First-principles data

At the r²SCAN level, CsAgAsCl₆ (C2) (+0.5% uniaxial strain along [001]) shows a theoretical E_gap of 0.00 eV.

At the HSE level, HfZrMn₂Fe₂P₄ (C222) shows a theoretical E_gap of 0.00 eV.

At the HSE level, CsCu (Pm-3m) (on the lattice of CsAu) shows a theoretical E_gap of 0.00 eV.

According to HSE, Cs3RbNi2O4 (Amm2) has a theoretical E_gap of 3.88 eV.

According to HSE, Ir₂PtNi (Pmmm) has a theoretical E_gap of 0.00 eV.

At the r2SCANh level, B₂AsP (Pmc2₁) shows a theoretical E_gap of 1.51 eV.

At the LDA level, CsMgAgSe2 (Cmme) shows a theoretical E_gap of 2.09 eV.

At the evGW0@r2SCAN level, Be2SbN3 (Cmc21) shows a theoretical E_gap of 3.48 eV.

According to r2SCAN+rVV10, HgMn₄S₂Te₃ (R3m) (on the lattice of HgZn4S2Te3) has a theoretical E_gap of 0.00 eV.

At the GW (G0W0 from PBEsol) level, Cd₄SeS₃ (P4̄3m) shows a theoretical E_gap of 1.65 eV.

At the HSE level, Lu₂Al₂GaN₅ (R3̄m) (-1.2% uniaxial strain along [1-100]) shows a theoretical E_gap of 2.15 eV.

At the HSE level, YAgSSe (Cmm2) shows a theoretical E_gap of 1.85 eV.